Relaxed structures from a DFT study of the reaction O-SiH(NMe2)2* + H2O → O-SiH(NMe2)(OH)* + HNMe2 (co-reactant's ligand exchange; following O-H* + SiH(NMe2)3 → O-SiH(NMe2)2* + HNMe2; the grafted Si is bonded to one O of the surface) on amorphous InGaZnO4 with 6.9 OH per nm²

They can include metastable forms, forms that only their symmetry keeps from distorting, and reference structures, such as a clean host or a free molecule. Many lattices were held, and may come from another functional. Learned potentials proposed many of the starting structures, and made any amorphous part.

A slab (2 C, 12 Ga, 21 H, 12 In, 1 N, 56 O, 1 Si and 12 Zn atoms), relaxed in r2SCAN+rVV10 with the first 49 atoms held:
117
Lattice="10.829 0 0 0.3179 10.7511 0 0 0 30" pbc="T T F"
H 6.159 1.301 6.038
H 9.985 6.903 6
O 6.706 1.677 6.732
H 1.832 8.44 6.737
O 10.09 6.826 6.95
O 8.868 9.608 7.05
H 6.772 5.285 7.134
O 2.513 8.651 7.381
H 3.297 10.146 7.561
Zn 3.717 7.121 7.902
Zn 6.086 3.032 8.03
O 6.423 4.947 7.963
O 2.601 5.678 8.016
In 7.698 0.346 8.124
Zn 0.766 6.134 8.088
Ga 9.493 8.29 8.071
O 3.888 10.652 8.162
O 5.386 7.717 8.442
O 4.489 2.702 9.114
O 0.259 7.92 9.051
O 1.716 3.176 9.243
Zn 1.709 9.127 9.236
Ga 4.83 9.322 9.173
O 7.258 2.042 9.269
In 2.622 1.39 9.402
H 9.552 5.044 9.396
O 10.501 5.272 9.447
O 8.415 7.617 9.45
O 6.345 10.305 9.376
In 3.377 4.463 9.578
In 6.727 6.307 9.645
O 9.246 10.39 9.787
O 0.994 0.127 9.881
O 3.435 8.628 10.243
In 5.629 1.426 10.6
O 8.09 4.944 10.619
O 4.987 5.459 10.582
Ga 10.218 0.599 10.681
O 9.913 2.411 10.734
Zn 8.079 2.971 10.749
In 10.23 7.105 10.838
In 7.68 9.351 10.783
In 0.573 3.853 10.89
O 3.678 0.929 11.12
O 2.184 5.177 11.183
Zn 4.381 7.154 11.381
O 6.286 7.765 11.385
O 6.467 2.804 11.964
Zn 2.419 8.978 11.968
O 0.561 8.509 11.886
O 6.56 0.059 11.991
O 1.545 2.372 12.124
O 10.404 5.541 12.221
Zn 5.655 4.549 12.289
Ga 8.678 4.973 12.442
O 9.948 0.338 12.528
O 8.759 8.303 12.474
Ga 2.91 1.216 12.884
O 3.297 7.32 12.903
Ga 7.101 7.526 13.071
Ga 10.273 9.332 13.102
O 8.919 3.296 13.21
O 7.178 5.696 13.237
In 2.311 5.416 13.282
O 3.078 10.113 13.312
In 10.752 2.168 13.445
In 6.495 1.25 13.626
O 4.264 4.62 13.659
O 4.44 1.729 13.906
Zn 4.102 8.63 14.139
O 5.992 8.324 14.281
O 1.609 1.303 14.447
O 0.976 4.056 14.54
Ga 4.758 3.322 14.866
O 1.386 6.58 14.877
O 10.785 9.586 14.86
O 6.63 2.907 15.044
Ga 8.423 3.354 15.022
O 7.723 10.707 15.037
Zn 1.883 10.271 15.194
H 1.909 7.276 15.33
O 9.744 2.089 15.463
H 5.316 5.99 15.487
O 9.152 4.944 15.572
Zn 9.18 0.288 15.728
Ga 6.927 9.173 15.672
Ga 0.257 5.341 15.776
O 8.309 7.943 15.799
O 2.961 8.717 15.759
In 1.471 2.505 16.11
O 5.281 5.296 16.164
O 3.574 3.05 16.31
Zn 10.268 8.442 16.338
H 3.529 8.958 16.507
Ga 8.575 6.34 16.65
O 1.362 0.62 17.027
H 3.686 3.726 16.988
O 10.389 6.669 17.018
O 5.738 9.355 17.026
O 0.97 4.238 17.222
H 3.097 6.349 17.379
H 5.537 8.48 17.411
O 9.966 10.099 17.401
H 0.551 0.374 17.5
Si 5.783 5.547 17.726
O 7.351 5.834 17.874
H 0.463 4.275 18.039
H 9.29 10.043 18.084
H 5.417 4.25 18.348
C 3.424 6.75 18.341
N 4.883 6.861 18.387
H 2.964 7.737 18.461
H 3.034 6.101 19.141
C 5.339 7.444 19.65
H 6.429 7.491 19.666
H 4.95 8.463 19.75
H 4.998 6.861 20.519

A slab (2 C, 12 Ga, 21 H, 12 In, 1 N, 56 O, 1 Si and 12 Zn atoms), relaxed in r2SCAN+rVV10 with the first 49 atoms held:
117
Lattice="10.829 0 0 0.3179 10.7511 0 0 0 30" pbc="T T F"
H 6.159 1.301 6.038
H 9.985 6.903 6
O 6.706 1.677 6.732
H 1.832 8.44 6.737
O 10.09 6.826 6.95
O 8.868 9.608 7.05
H 6.772 5.285 7.134
O 2.513 8.651 7.381
H 3.297 10.146 7.561
Zn 3.717 7.121 7.902
Zn 6.086 3.032 8.03
O 6.423 4.947 7.963
O 2.601 5.678 8.016
In 7.698 0.346 8.124
Zn 0.766 6.134 8.088
Ga 9.493 8.29 8.071
O 3.888 10.652 8.162
O 5.386 7.717 8.442
O 4.489 2.702 9.114
O 0.259 7.92 9.051
O 1.716 3.176 9.243
Zn 1.709 9.127 9.236
Ga 4.83 9.322 9.173
O 7.258 2.042 9.269
In 2.622 1.39 9.402
H 9.552 5.044 9.396
O 10.501 5.272 9.447
O 8.415 7.617 9.45
O 6.345 10.305 9.376
In 3.377 4.463 9.578
In 6.727 6.307 9.645
O 9.246 10.39 9.787
O 0.994 0.127 9.881
O 3.435 8.628 10.243
In 5.629 1.426 10.6
O 8.09 4.944 10.619
O 4.987 5.459 10.582
Ga 10.218 0.599 10.681
O 9.913 2.411 10.734
Zn 8.079 2.971 10.749
In 10.23 7.105 10.838
In 7.68 9.351 10.783
In 0.573 3.853 10.89
O 3.678 0.929 11.12
O 2.184 5.177 11.183
Zn 4.381 7.154 11.381
O 6.286 7.765 11.385
O 6.467 2.804 11.964
Zn 2.419 8.978 11.968
O 0.56 8.512 11.882
O 6.562 0.057 11.984
O 1.549 2.367 12.125
O 10.391 5.548 12.224
Zn 5.621 4.526 12.262
Ga 8.665 4.977 12.449
O 9.952 0.342 12.531
O 8.759 8.305 12.48
Ga 2.923 1.211 12.893
O 3.3 7.315 12.907
Ga 7.096 7.536 13.068
Ga 10.28 9.336 13.104
O 8.938 3.311 13.217
In 2.295 5.422 13.286
O 7.161 5.7 13.276
O 3.08 10.105 13.319
In 10.77 2.169 13.456
In 6.508 1.234 13.622
O 4.206 4.532 13.577
O 4.452 1.693 13.938
Zn 4.099 8.607 14.163
O 6.007 8.37 14.266
O 1.633 1.313 14.458
O 0.968 4.061 14.554
Ga 4.766 3.324 14.85
O 1.34 6.589 14.871
O 10.804 9.587 14.86
O 6.658 2.87 15.005
Ga 8.444 3.338 15.026
O 7.763 10.717 15.04
H 6.157 5.515 15.212
Zn 1.908 10.28 15.204
H 1.879 7.267 15.332
O 9.767 2.088 15.465
O 9.111 4.946 15.631
Zn 9.217 0.288 15.736
Ga 6.931 9.193 15.659
Ga 0.235 5.338 15.793
O 2.94 8.698 15.768
O 5.564 5.166 15.9
O 8.304 7.977 15.861
In 1.545 2.536 16.113
O 3.612 3.134 16.331
Zn 10.287 8.448 16.341
H 3.519 8.893 16.523
Ga 8.568 6.373 16.717
O 5.649 9.436 16.934
O 1.445 0.649 17.037
H 3.748 3.834 17.013
H 3.849 6.696 16.979
O 10.386 6.678 17.042
O 0.939 4.229 17.238
H 5.58 10.363 17.187
O 10.034 10.112 17.408
H 0.64 0.402 17.519
Si 6.01 4.965 17.497
H 6.385 3.558 17.757
O 7.236 5.942 17.859
H 0.397 4.223 18.034
C 3.707 6.379 18.013
H 9.38 10.05 18.111
H 2.641 6.169 18.16
N 4.493 5.172 18.271
H 3.998 7.209 18.672
C 4.286 4.639 19.611
H 4.878 3.731 19.752
H 3.229 4.382 19.751
H 4.565 5.361 20.392

A slab (2 C, 12 Ga, 21 H, 12 In, 1 N, 56 O, 1 Si and 12 Zn atoms), relaxed in r2SCAN+rVV10 with the first 49 atoms held:
117
Lattice="10.829 0 0 0.3179 10.7511 0 0 0 30" pbc="T T F"
H 6.159 1.301 6.038
H 9.985 6.903 6
O 6.706 1.677 6.732
H 1.832 8.44 6.737
O 10.09 6.826 6.95
O 8.868 9.608 7.05
H 6.772 5.285 7.134
O 2.513 8.651 7.381
H 3.297 10.146 7.561
Zn 3.717 7.121 7.902
Zn 6.086 3.032 8.03
O 6.423 4.947 7.963
O 2.601 5.678 8.016
In 7.698 0.346 8.124
Zn 0.766 6.134 8.088
Ga 9.493 8.29 8.071
O 3.888 10.652 8.162
O 5.386 7.717 8.442
O 4.489 2.702 9.114
O 0.259 7.92 9.051
O 1.716 3.176 9.243
Zn 1.709 9.127 9.236
Ga 4.83 9.322 9.173
O 7.258 2.042 9.269
In 2.622 1.39 9.402
H 9.552 5.044 9.396
O 10.501 5.272 9.447
O 8.415 7.617 9.45
O 6.345 10.305 9.376
In 3.377 4.463 9.578
In 6.727 6.307 9.645
O 9.246 10.39 9.787
O 0.994 0.127 9.881
O 3.435 8.628 10.243
In 5.629 1.426 10.6
O 8.09 4.944 10.619
O 4.987 5.459 10.582
Ga 10.218 0.599 10.681
O 9.913 2.411 10.734
Zn 8.079 2.971 10.749
In 10.23 7.105 10.838
In 7.68 9.351 10.783
In 0.573 3.853 10.89
O 3.678 0.929 11.12
O 2.184 5.177 11.183
Zn 4.381 7.154 11.381
O 6.286 7.765 11.385
O 6.467 2.804 11.964
Zn 2.419 8.978 11.968
O 0.559 8.505 11.893
O 6.584 0.071 11.977
O 1.536 2.358 12.128
O 10.409 5.539 12.221
Zn 5.674 4.576 12.284
Ga 8.681 4.98 12.444
O 9.966 0.345 12.537
O 8.759 8.314 12.486
Ga 2.894 1.188 12.869
O 3.299 7.325 12.905
Ga 7.092 7.544 13.079
Ga 10.284 9.339 13.118
O 8.902 3.286 13.188
O 7.178 5.712 13.228
In 2.296 5.446 13.286
O 3.034 10.107 13.332
In 10.77 2.177 13.484
In 6.559 1.266 13.601
O 4.26 4.622 13.64
O 4.467 1.65 13.861
O 5.994 8.445 14.222
Zn 4.081 8.62 14.173
O 1.659 1.347 14.484
O 1.001 4.08 14.543
Ga 4.703 3.248 14.746
O 1.331 6.619 14.864
O 10.79 9.61 14.881
Ga 8.422 3.377 15.001
O 7.423 0.045 15.075
O 6.599 2.956 15.062
Zn 1.892 10.308 15.234
H 1.869 7.295 15.334
O 9.728 2.121 15.45
O 9.133 4.999 15.463
Ga 6.902 9.244 15.634
Zn 9.215 0.32 15.768
Ga 0.219 5.367 15.763
O 8.27 8.021 15.804
O 2.923 8.708 15.777
In 1.629 2.598 16.125
O 3.696 3.189 16.297
Zn 10.239 8.461 16.36
H 3.507 8.88 16.533
Ga 8.479 6.361 16.557
H 6.616 2.887 16.879
O 5.617 9.458 16.908
H 4.068 3.816 17.025
H 4.66 6.52 17.025
O 10.291 6.672 17
O 1.47 0.712 17.054
O 0.918 4.268 17.215
H 5.589 10.361 17.242
O 10.024 10.129 17.42
O 7.084 5.827 17.544
H 0.672 0.49 17.557
H 3.07 6.01 17.647
O 6.865 3.112 17.799
C 4.136 6.099 17.885
H 0.359 4.245 17.998
H 9.381 10.1 18.135
N 4.676 4.765 18.194
Si 6.428 4.595 18.334
H 4.246 6.798 18.725
H 2.888 4.04 19.042
C 3.947 4.135 19.306
H 4.345 3.135 19.496
H 6.804 4.598 19.764
H 4.018 4.722 20.232

A slab (2 C, 12 Ga, 21 H, 12 In, 1 N, 56 O, 1 Si and 12 Zn atoms), relaxed in r2SCAN+rVV10 with the first 49 atoms held:
117
Lattice="10.829 0 0 0.3179 10.7511 0 0 0 30" pbc="T T F"
H 6.159 1.301 6.038
H 9.985 6.903 6
O 6.706 1.677 6.732
H 1.832 8.44 6.737
O 10.09 6.826 6.95
O 8.868 9.608 7.05
H 6.772 5.285 7.134
O 2.513 8.651 7.381
H 3.297 10.146 7.561
Zn 3.717 7.121 7.902
Zn 6.086 3.032 8.03
O 6.423 4.947 7.963
O 2.601 5.678 8.016
In 7.698 0.346 8.124
Zn 0.766 6.134 8.088
Ga 9.493 8.29 8.071
O 3.888 10.652 8.162
O 5.386 7.717 8.442
O 4.489 2.702 9.114
O 0.259 7.92 9.051
O 1.716 3.176 9.243
Zn 1.709 9.127 9.236
Ga 4.83 9.322 9.173
O 7.258 2.042 9.269
In 2.622 1.39 9.402
H 9.552 5.044 9.396
O 10.501 5.272 9.447
O 8.415 7.617 9.45
O 6.345 10.305 9.376
In 3.377 4.463 9.578
In 6.727 6.307 9.645
O 9.246 10.39 9.787
O 0.994 0.127 9.881
O 3.435 8.628 10.243
In 5.629 1.426 10.6
O 8.09 4.944 10.619
O 4.987 5.459 10.582
Ga 10.218 0.599 10.681
O 9.913 2.411 10.734
Zn 8.079 2.971 10.749
In 10.23 7.105 10.838
In 7.68 9.351 10.783
In 0.573 3.853 10.89
O 3.678 0.929 11.12
O 2.184 5.177 11.183
Zn 4.381 7.154 11.381
O 6.286 7.765 11.385
O 6.467 2.804 11.964
Zn 2.419 8.978 11.968
O 0.56 8.503 11.896
O 6.59 0.074 11.985
O 1.538 2.342 12.101
O 10.39 5.525 12.213
Zn 5.674 4.577 12.29
O 9.953 0.344 12.53
Ga 8.671 4.947 12.471
O 8.76 8.311 12.494
Ga 2.897 1.185 12.871
O 3.319 7.33 12.908
Ga 7.092 7.533 13.067
Ga 10.282 9.341 13.113
O 7.167 5.708 13.222
O 8.873 3.276 13.278
In 2.311 5.441 13.277
O 3.06 10.098 13.327
In 10.756 2.19 13.437
In 6.588 1.292 13.6
O 4.264 4.617 13.654
O 4.468 1.63 13.882
Zn 4.123 8.619 14.169
O 6.043 8.427 14.257
O 1.646 1.333 14.453
O 0.987 4.093 14.488
Ga 4.697 3.233 14.75
O 1.403 6.608 14.861
O 10.785 9.613 14.874
O 6.582 2.965 15.039
O 7.461 0.049 15.077
Ga 8.452 3.381 15.148
Zn 1.915 10.289 15.204
H 1.926 7.298 15.329
O 9.846 2.129 15.459
O 9.148 5.062 15.484
Ga 0.262 5.384 15.745
Ga 6.91 9.271 15.671
Zn 9.248 0.345 15.765
O 2.945 8.698 15.761
In 1.433 2.552 16.098
O 8.231 8.058 16.091
O 3.597 3.196 16.285
Zn 10.278 8.511 16.39
H 3.523 8.883 16.519
Ga 8.605 6.381 16.704
H 3.609 4.019 16.79
H 6.945 2.788 16.918
O 5.559 9.577 16.858
O 1.457 0.658 17.024
O 10.428 6.73 16.988
H 5.446 10.514 17.047
O 0.836 4.226 17.204
O 7.823 2.975 17.303
O 10.037 10.182 17.451
H 0.688 0.399 17.555
H 10.893 4.128 17.825
O 7.642 5.592 18.028
H 9.336 10.093 18.105
Si 7.937 4.097 18.529
H 9.66 1.823 18.675
N 9.582 3.897 19.056
C 9.986 2.537 19.434
H 0.25 2.484 19.503
H 6.952 3.727 19.571
H 9.782 5.894 19.696
C 10.072 4.893 20.018
H 0.337 4.858 20.054
H 9.577 2.235 20.409
H 9.689 4.711 21.032
